Computed values

At the PBEsol on HSE06 geometries level, Pt in an interstitial position in beta-Si3N4 (charge +1, spin 1/2, about Ci symmetry, nucleus: N with 3 Si at 1.77 Å and 1 Pt at 2.40 Å, 2.4 Å from the atom with the most spin, mean of 4 alike) shows an isotropic ¹⁴N hyperfine coupling a of 16.7 MHz, an axial ¹⁴N hyperfine coupling b (A∥ = a + 2b) of 4.40 MHz, a quadrupole coupling eQVzz/h of ¹⁴N of -0.73 MHz and a net spin on the atom (in its Voronoi cell) of 0.085 electrons. At the HSE level, an Al-on-N antisite in wurtzite AlN (charge +1, spin 3/2, about C3v symmetry, nucleus: N with 4 Al at 1.85 to 1.90 Å, 3.46 Å from the atom with the most spin, mean of 3 alike) shows an isotropic ¹⁴N hyperfine coupling a of 3.31 MHz, an axial ¹⁴N hyperfine coupling b (A∥ = a + 2b) of 0.68 MHz, a quadrupole coupling eQVzz/h of ¹⁴N of 0.31 MHz, a field-gradient asymmetry η of 0.59, a net spin on the atom (in its Voronoi cell) of 0.040 electrons and a net s spin on the atom (in its PAW sphere) of 0.004 electrons. According to PBEsol on HSE06 geometries, a pair made of an Al substitutional on Ga and a vacant Ga site in wurtzite GaN (charge 0, spin 3/2, about Cs symmetry, nucleus: N with 3 Ga at 1.91 to 1.92 Å, 3.49 Å from the atom with the most spin) has an isotropic ¹⁴N hyperfine coupling a of 8.54 MHz, an axial ¹⁴N hyperfine coupling b (A∥ = a + 2b) of 8.74 MHz, a quadrupole coupling eQVzz/h of ¹⁴N of 2.07 MHz and a net spin on the atom (in its Voronoi cell) of 0.587 electrons.